Simulation summary

We ran HSE06 hybrid DFT on Cu2CdSiSeTe3 in Cm (-3% uniaxial strain along [100]) and found that its mean atomic volume is 26.5 Å3/atom.